Calculated properties

Compound  Symmetry  Functional  r2SCAN Boltzmann-transport lattice thermal conductivity κ_l along the best-conducting direction at 300 K [W/m·K]
Al2Se2S  Imm2  r2SCAN meta-GGA  20.16
ordered CdTe0.25S0.75  R3m  r²SCAN+rVV10  4.26